Simulation summary

crystal, space group, case, method, remark, axial ⁹¹Zr hyperfine coupling b (A∥ = a + 2b) [MHz]
monoclinic ZrO2, P21/c, "Si on Zr's site next to Ti on Zr's site, charge -1, spin 1/2, about C1 symmetry, nucleus: Zr with 7 O at 2.07 to 2.25 Å, 3.37 Å from the atom with the most spin", DD-PBE0 on HSE06 geometries, hardly checked against measurements for such a metal; the isotropic part lacks core polarization, 0.23